Calculated properties

TiC (Fm3̄m), nitrogen trapped by the carbon vacancy
functional: r²SCAN
remark: not checked against measurements; the lowest interstitial has a host atom off its site, which may take a high barrier to reach; in the undisturbed crystal it would dissolve less, bind to vacancies much more strongly and perhaps move faster
log10 of the vacancies per host atom needed to trap half of the N (100 °C): -55.8
log10 of the vacancies per host atom needed to trap half of the N (400 °C): -30.4
log10 of the vacancies per host atom needed to trap half of the N (800 °C): -18.7

CH3CH(CH3)OH adsorbed on Ru(0001) precovered with 11.8 F per nm², 1.02 nm² cell
functional: rev-vdW-DF2
shortest bond from adsorbate O to surface Ru: 2.09 Å
C-C bond length within the adsorbate: 1.51 Å
C-O bond length within the adsorbate: 1.51 Å

an O vacancy in amorphous In-Ga oxide (In:Ga = 1:2), 180-atom sample no. 4, Fermi level at the conduction band minimum, against ½O2
functional: HISS
remark: a learned potential made the glass; not checked against measurements
formation energy at the most stable site (charge +2): 3.16 eV

3C-SiC(001)-2x1, H-covered except at the site, reaction SiH3* → SiH2* + H* (decomposition of an adsorbed fragment; the group's H moves to a surface Si atom that is bonded to its site) at the two atoms of one dimer (Si-SiH3 and bare Si), lateral cell area of 1.52 nm²
functional: transition-state theory on HSE06-D3(BJ)//r2SCAN+rVV10
remark: r2SCAN+rVV10 missed its lab check on barriers
log10 of the rate constant of crossing the barrier in s⁻¹ (1100 °C): 9.2
log10 of the rate constant of crossing the barrier in s⁻¹ (1350 °C): 9.8
log10 of the rate constant of crossing the barrier in s⁻¹ (1600 °C): 10.2

A-type La₂O₃, Co-on-La substitution, charge +3, spin 5/2, about Cs symmetry, nucleus: La with 7 O at 2.32 to 2.75 Å, 3.4 Å from the atom with the most spin, mean of 2 alike
functional: DD-PBE0 on HSE06 geometries
remark: hardly checked against measurements for such a metal; a lower, rearranged state exists; the isotropic part lacks core polarization
isotropic ¹³⁹La hyperfine coupling a: 7.24 MHz
axial ¹³⁹La hyperfine coupling b (A∥ = a + 2b): 1.85 MHz

clean InAs(110) slab, etch step (*AsH)(*Cl)InCl2 → the surface without it + InCl3(g) (InCl3 leaving; once the site has reacted with 3 HCl), A = 1.57 nm² per surface cell
functional: r2SCAN+rVV10
remark: not checked against measurements; it's only for a move to another site
reaction energy (to the adsorbed products, before desorption): 0.00 eV

(101)-oriented α-cristobalite SiO₂ with a single-silanol surface concentration of 4.9 × 10¹⁴ cm⁻², Cl atom (in C3H9ClSbSiTe; bonded to Sb) of the adsorbed product of the step O-SbCl2* + Te(SiMe3)2 → O-SbCl(Te(SiMe3))* + SiMe3Cl (earlier: SbCl3 binds at O-H and loses Cl as HCl), adsorbed at an areal density of 0.61/nm²
functional: HSE06 ΔSCF on r2SCAN+rVV10 geometries
remark: its lab check passed, but had no case like this; the product may have lower forms; less sure, as electrons probably drifted into a level that the hole pulls down
core-level Cl 2p3/2 binding energy (from the vacuum level of the adsorbate-free surface, calibrated to one measured line): 204.28 eV

C₂H₆* → C₂H₅* + H* on η2-CuAl(001) (Al/Cu-terminated, axis convention b < c < a)
functional: optB88-vdW//rev-vdW-DF2
remark: not checked against measurements
reaction energy (each species adsorbed separately): -0.16 eV

non-crystalline Ga₂O₃, Ga atom (bonded to 4 O; 2.76 Å from the defect) at interstitial H (charge -1; as H on metal; nearest metals Ga at 1.6 Å, Ga at 1.8 Å, Ga at 2.8 Å, Ga at 2.9 Å and Ga at 3.0 Å)
functional: LAK on r2SCAN geometries
remark: such values missed their lab check; a learned potential made the glass; usually not the lowest form at this charge
quadrupole coupling C_Q of ⁷¹Ga: -23.8 MHz

decomposition of adsorbed SiH(CH₃)₃ to adsorbed SiH(CH₃)₂ and adsorbed CH₃ on Mo(110) with 5.3 preadsorbed Br atoms per nm², lateral cell area: 1.12 nm²
functional: RPBE//rev-vdW-DF2
remark: the layer rearranges into a higher form than its reference, and a lower one may exist; any barrier to entering the layer is left out; only an estimate, as no saddle converged
energy of the transition state relative to the gas-phase reactant: 1.98 eV

rock-salt PbSe, Pt-on-Pb substitution
functional: G0W0 from r2SCAN + r2SCAN+rVV10 relaxation energies
remark: spin-orbit coupling matters here, and is left out; less sure for a partly filled d or f shell; a charge may not be stable; a lower state may be missing; not converged with the cell's size; not checked against measurements
transition level above valence band (+2/0): 0.24 eV

CH₃CCH_ads → CH₂CCH_ads + H_ads on aluminum-terminated Ni₂Al₃(101̄1)
functional: RPBE//rev-vdW-DF2
remark: not checked against measurements
reaction energy (each species adsorbed separately): -0.04 eV